Calculated properties

According to rev-vdW-DF2, an eclipsed parallel GaSe bilayer (AbbA AbbA stacking) (biaxially strained by -2%, stacking written from the bottom layer up, anion sites capitalized) (remark: not checked against measurements; sensitive to the choice of valence shells) has an E − E(AbbA BccB) of 61.34 meV per unit cell and an interlayer distance between facing atomic planes of 3.856 angstrom.